PW6B95-D3(BJ)//ωB97X-D3(BJ) run on reactant complex of the gas-phase abstraction Rh(EtCp)(CO)2 + O → Rh(cyclo[C(CH2CH2)CHCHCHCH])(CO)2 + OH, S = 1 (remark: not checked against measurements) finished: enthalpy relative to the separated reactants at 298 K = -64.8 kJ mol⁻¹
r2SCAN+rVV10 run on antipolar Pbca Hf₀.₅Zr₀.₅O₂ co-doped with 6.25% Al on the cation sublattice and 3.12% H on the anion sublattice, cell and ions relaxed to zero stress, single Hf₁₅Zr₁₅Al₂O₆₂H₂ SQS cell (remark: not checked against measurements) finished: calculated energy band gap (counting any defect levels) = 4.28 eV
r²SCAN run on Si vacancy with added 3 H near the interface of SiO2 on the polar faces of 4H-SiC, 0.7 Å deep in 4H-SiC, interface 1, Si-face (0001) 4H-SiC/SiO₂ (remark: one site in one model; one charge is only metastable; the same calculation in HSE06 missed its lab check) finished: (+1/0) charge transition level above the VBM of 4H-SiC = -0.25 eV
r2SCAN+rVV10 run on Zn adatom on Nb(110) finished: shortest adatom–Nb bond length at the saddle point of the hop with the lowest activation energy = 2.64 Å, zTS − z_top(clean) for the lowest-barrier hop = 2.11 Å, Bader charge at the transition state for the most favourable hop = -0.23 e, abs(ms) of the adatom from Hirshfeld partitioning, saddle point of the lowest-barrier hop = 0.00 Bohr magnetons
r²SCAN run on V_O near the orthorhombic Hf₀.₅Zr₀.₅O₂(100)/amorphous Al₂O₃ interface, site 5.9 Å inside orthorhombic Hf₀.₅Zr₀.₅O₂, counted from interface 1, coordinated to 1 Hf and 2 Zr (remark: one site in one model; the same calculation in HSE06 missed its lab check) finished: disproportionation energy U_eff for 2 D^q → D^(q+1) + D^(q−1), q = 0 = 0.87 eV, disproportionation energy U_eff for 2 D^q → D^(q+1) + D^(q−1), q = -1 = -0.04 eV
HSE06-D3(BJ)//r2SCAN+rVV10 run on 6-fold site of α-AlF₃(01-12), reaction Al(acnac)* + 2 F* → Al vacancy + AlF2(acnac)(g) (acnac = 4-iminopent-2-en-2-olate) at a top Al atom (originally bonded to 6 F), cell area 1.92 nm² (remark: not checked against measurements) finished: desorption energy (E_des) of the etch product = 5.18 eV
HSE run on alpha-MoO₃, aluminum interstitial defect finished: minimum Al–O interatomic distance in charge state +3 = 1.77 Å, minimum Al–O interatomic distance in charge state +2 = 1.75 Å, minimum Al–O interatomic distance in charge state +1 = 1.76 Å, minimum Al–O interatomic distance in charge state 0 = 1.77 Å
HSE run on monoclinic Ga₂O₃, pair made of an iron substitutional on gallium and a germanium substitutional on gallium, charge 0, spin 2, on the Ga site with 4 O at a mean 1.84 Å and the Ga site with 6 O at a mean 2.00 Å, about C1 symmetry, nucleus: Fe with 6 O at 2.00 to 2.20 Å, part of the defect and with the most spin (remark: transition-metal guests' couplings missed their lab check; the orbital term is left out, and may be large) finished: smallest-magnitude eigenvalue of the iron-57 hyperfine A-tensor = -9.57 MHz, ⁵⁷Fe hyperfine principal value of intermediate magnitude = -25.1 MHz, largest-magnitude principal value of the ⁵⁷Fe hyperfine tensor = -28.9 MHz, core-polarization contribution to the ⁵⁷Fe isotropic hyperfine coupling constant = -31.3 MHz
r2SCAN+rVV10 run on (2×1)-reconstructed Si(100) surface with each dimer atom capped by a single H, gain peak (mostly the Si-H stretch of SiH bonded to three Si; the 3rd highest in wavenumber of 3 such) in the infrared difference spectrum (after less before, reacting groups only, field normal to the surface, 20 cm-1 line width) of the step Si-H* + Ir(acac)3 → Si-Ir(acac)2* + Hacac, simulation cell of 1.2 nm² (remark: the product may have lower forms) finished: vibrational frequency in the harmonic approximation = 2129 1/cm
DFT-LDA run on wurtzite AlN with Ca on 16.7% of the cation sites and Sn on 16.7% of the cation sites, stress-free, one quasi-random Al32Ca8Sn8N48 cell, uniform polarization reversal through the layered hexagonal structure (remark: not checked against measurements) finished: polarisation switching barrier = 207.6 meV per formula unit, energy difference between the reversed and initial states at fixed dopant positions = -13.6 meV per formula unit, Ps = ΔP/2 along the c axis = 121.4 μC cm⁻²
r²SCAN run on amorphous gallium-zinc oxide (1:2 Ga:Zn), Ga atom (with a share of the trapped electrons; neighbours O at 1.89, 1.93 and 1.94 Å; nearest metal Zn at 2.47 Å; 1.49 Å from the defect) at an O vacancy (charge 0; the missing O was bonded to 1 Ga and 2 Zn; nearest metals Ga at 1.5 Å, Zn at 1.5 Å, Zn at 2.1 Å, Ga at 3.2 Å and Zn at 3.4 Å) (remark: a learned potential made the glass) finished: gain ΔNs in sphere-integrated s-state occupation, referenced to the same atom in the defect-free system = 0.10
harmonic transition-state theory on RPBE//rev-vdW-DF2 run on reaction MoI₄* + Si* → MoI₃* + SiI* on Mo/Si-terminated tetragonal MoSi₂(110) finished: log10 of the site-normalized forward rate constant in s⁻¹ at unit coverages, 200 °C = 2.2, log10 of the site-normalized forward rate constant in s⁻¹ at unit coverages, 300 °C = 4.1, log10 of the site-normalized forward rate constant in s⁻¹ at unit coverages, 400 °C = 5.4, 300 °C reverse rate constant per site at unit coverages, log10(k/s⁻¹) = 8.0
HISS run on monoclinic HfO₂ (P2₁/c, No. 14), pair made of an indium substitutional on hafnium and a hydrogen interstitial defect, μ_tot(q = -1) = 1 μB, μ_tot(q = -2) = 0 μB, q = -1 in a metastable atomic configuration (remark: one charge is never the lowest (negative U); the pair isn't bound at some charges; the host also self-traps holes; such values missed their lab check) finished: emission FWHM at 0 K for hole capture in charge state -2 = 0.59 eV
DFT-LDA run on polar orthorhombic (Pca21) ZrO2 with Se on 6.25% of the anion sites, stress-free, Zr32O60Se4 cell, uniform polarization reversal with oxygen crossing the cation planes, through Pbcm (remark: the same calculation in r2SCAN+rVV10 missed its lab check; real films switch at far lower fields) finished: intrinsic coercive field from max. dE/dP along the path, forward switching = 11.2 MV/cm, backward-switching intrinsic Ec, from the steepest gradient of the energy–polarization path = 11.3 MV/cm
r²SCAN run on wurtzite GaN (P63mc), Mn on Ga's site next to S on N's site, net spin 4 μB at charge +1 and 5 μB at charge 0, in a metastable form at charge +1 (remark: the carrier changes its orbital on the way; from an extrapolated curve; such barriers missed their lab check, and real ones can be far lower) finished: classical hole-capture energy barrier from the crossing of the configuration-coordinate curves, initial charge 0 = 0.07 eV
LAK on r2SCAN geometries run on amorphous In-Ga oxide (In:Ga = 1:5), O atom (bonded to 1 In and 2 Ga; 3.15 Å from the defect) at an O vacancy (charge +2; the missing O was bonded to 1 In and 2 Ga; nearest metals Ga at 2.1 Å, In at 2.3 Å, Ga at 3.1 Å, Ga at 3.5 Å and In at 3.6 Å) (remark: such values missed their lab check; a learned potential made the glass; the sign means little, as η is near 1) finished: oxygen-17 quadrupolar coupling C_Q = -5.20 MHz
r2SCAN+rVV10 run on W(CO)₆ adsorbate on a clean InP(110) substrate, not dissociated, surface concentration 0.68E14 cm-2 finished: Bader net charge on the adsorbed molecule or its fragments = -0.06 e, change in vacuum level on adsorption = -0.40 eV
HSE run on interstitial O near the a-HfO₂/a-InGaZn₄O₇ interface, depth of 1.0 Å in amorphous InGaZn₄O₇ from interface 2, 2 O neighbor(s) in charge state +2, 2 Hf and 1 Zn neighbor(s) in charge state -2, EF = E_VBM of a-InGaZn₄O₇, referenced to molecular O₂ (remark: one site in one model; not checked against measurements) finished: formation energy of the defect with charge q = +2 = -1.36 eV, formation energy of the defect with charge q = +1 = 0.10 eV
r²SCAN run on amorphous In-Ga-Zn oxide (In:Ga:Zn = 1:4:1), Ga atom (neighbours O at 1.81, 1.85, 1.86 and 1.89 Å; nearest metal In at 2.94 Å; 2.14 Å from the defect) at an O vacancy (charge +2; the missing O was bonded to 2 Ga and 1 Zn; nearest metals Ga at 2.1 Å, Ga at 2.4 Å, Ga at 2.8 Å, Ga at 3.0 Å and Zn at 3.2 Å) (remark: not checked against measurements; a learned potential made the glass; without the cell's charged background, about 0.2 eV higher per unit of positive charge; with the core hole its sign may differ) finished: initial-state contribution to the Ga 1s binding energy shift from the average over Ga atoms in the defect-free film = 0.26 eV, initial-state chemical shift of the Ga 1s XPS binding energy from the same atom's defect-free value = 0.76 eV
r²SCAN run on near-interface Ge dangling-bond defect backed by one Ge and two Si at SiO₂ on relaxed Si₀.₅Ge₀.₅(001), 1.4 Å into the Si0.5Ge0.5 from interface 1, total charge 0, reaction: Ge• + HF → Ge-F + H (remark: one path at one site in one model; not checked against measurements) finished: ΔE of reaction, isolated reactants to isolated products = 1.29 eV
r2SCAN+rVV10//rev-vdW-DF2 run on CH₃CHOH adsorbed on Ru(0001) precovered with 0.6 cymene per nm², 1.59 nm² cell, cymene: p-cymene (remark: the same calculation in rev-vdW-DF2 missed its lab check on clean surfaces) finished: formation energy (gas-phase references: CH₄, H₂O, H₂) = 1.39 eV
r²SCAN run on O vacancy near the amorphous ZrO₂/amorphous Al₂O₃ interface, 1.9 Å into the a-Al₂O₃ from interface 1 (remark: one site in one model; one charge is only metastable; includes a wider rearrangement of the stack; a lower structure may be missing; the same calculation in HSE06 missed its lab check) finished: Fermi level above the amorphous ZrO₂ VBM at which charge states +2 and +1 have equal formation energy = 5.01 eV
LAK on r2SCAN geometries run on In-Ga-Zn oxide (amorphous, 2:3:1 metal atomic ratio), Ga atom (bonded to 5 O; to 4 O without the defect; 3.72 Å from the defect) at interstitial H (charge +1; as a hydroxyl; nearest metals Ga at 2.5 Å, In at 2.7 Å, In at 2.9 Å, Zn at 3.1 Å and Ga at 3.1 Å) (remark: such values missed their lab check; a learned potential made the glass) finished: ⁷¹Ga C_Q = 10.9 MHz
transition-state theory with Eckart tunneling on PBE0-D3(BJ)//ωB97X-D3(BJ) run on the gas-phase protolysis Rh(C2H4)2(acac) + HBr → Rh(C2H4)2Br + Hacac, Hacac: acetylacetone (enol), acac: acetylacetonate (remark: the same calculation in ωB97M-V missed its lab check on rates) finished: log10(k∞/cm³ molecule⁻¹ s⁻¹) at 100 °C = -14.7, log10(k∞/cm³ molecule⁻¹ s⁻¹) at 200 °C = -14.4, log10(k∞/cm³ molecule⁻¹ s⁻¹) at 300 °C = -14.1, log10(k∞/cm³ molecule⁻¹ s⁻¹) at 400 °C = -14.0
DD-RSH-CAM run on zinc-blende ZnSe (F-43m), B on Se's site finished: transition level ε(0/3+) measured from the VBM = 1.08 eV, transition level ε(0/3+) measured down from the CBM = 2.00 eV
HSE06-D3//r2SCAN+rVV10 run on CH4 adsorbed on 4H-SiC(000-1), with one H on each top C atom, coverage 1.02 per nm², intact (remark: not checked against measurements) finished: adsorption energy (negative if bound) = -0.15 eV
r²SCAN run on In-Ga-Zn oxide (amorphous, 1:2:1 metal atomic ratio), In atom (bonded to 6 O at 2.06 to 2.59 Å), quenched, defect-free, sample ID 8 (remark: such values missed their lab check, which had only other elements; a learned potential made the glass) finished: QCC C_Q for In-115 = 210 MHz, electric field gradient asymmetry parameter = 0.58
HSE06 on r2SCAN geometries run on amorphous indium-zinc oxide (1:2 In:Zn), Zn atom (bonded to 4 O; 3.27 Å from the defect) at interstitial H (charge -1; as a hydroxyl; nearest metals Zn at 2.2 Å, Zn at 2.2 Å, Zn at 2.6 Å, In at 2.7 Å and In at 2.9 Å) (remark: such values missed their lab check; a learned potential made the glass; it may ionize in a larger cell; metals trap two of the electrons, and in HSE06 such forms are almost never as stable as charge +1) finished: ⁶⁷Zn quadrupole coupling C_Q (eQV_zz/h) = 17.4 MHz
transition-state theory with Eckart tunneling on ωB97M-V//ωB97X-D3(BJ) run on Rh(OH)₂F₄ + H₂O → Rh(OH)₃F₃ + HF (gas-phase protonolysis) (remark: this method missed its lab check on rates) finished: log10(k∞/cm³ molecule⁻¹ s⁻¹) at 100 °C = -19.2, log10(k∞/cm³ molecule⁻¹ s⁻¹) at 200 °C = -17.9, log10(k∞/cm³ molecule⁻¹ s⁻¹) at 300 °C = -17.0, log10(k∞/cm³ molecule⁻¹ s⁻¹) at 400 °C = -16.4
GGA-PBEsol run on Mo-for-Ni substitution at the (101) twin interface in MnP-type NiSi, solute coverage of one atom per 1.01 nm² (remark: not checked against measurements; the fracture surfaces are metastable) finished: solute-induced change in the work of separation per solute atom in the Rice-Wang model, lowest-energy site on either fracture surface (negative = embrittling) = -1.26 eV
HSE06 (partly with r2SCAN force constants) + T-matrix run on corundum (Al₂O₃), zinc substitutional on aluminum, charge state -1 (remark: not checked against measurements; the defect's scattering is probably a little low; a charged defect's resonance can depend on the cell's size) finished: lowest resonant phonon-scattering frequency, sharp or broad, from the scattering phase shifts = 4.6 THz
PBEsol on r2SCAN geometries run on an extra Co atom in amorphous Al3O3N, charge +1, Fermi level at mid-gap, mean over cells' lowest sites (remark: not checked against measurements; a learned potential made the glass) finished: dissolution energy relative to bulk Co = 2.20 eV, solution energy relative to an isolated Co atom = -3.62 eV